GGA-PBEsol run on RhCo2(100) slab (space group P4/nmm), slab thickness = 6.5 Å finished: magnetic moment = 1.2 μ_B/atom